- La2NiPtSi4 (space group Amm2): r²SCAN elastic constant C11 176 GPa, elastic constant C12 73.1 GPa, elastic constant C13 84.0 GPa, elastic constant C22 179 GPa, elastic constant C23 77.3 GPa, elastic constant C33 199 GPa
- Y2RhGe (space group P21/m): r²SCAN elastic constant C46 -0.1 GPa
- Pt5In (space group C2/m): r²SCAN elastic constant C11 309 GPa, elastic constant C12 203 GPa, elastic constant C13 189 GPa, elastic constant C22 297 GPa, elastic constant C23 189 GPa, elastic constant C33 335 GPa
- MnRh3 (space group Pm-3m): r²SCAN elastic constant C11 317 GPa, elastic constant C12 171 GPa, elastic constant C44 154 GPa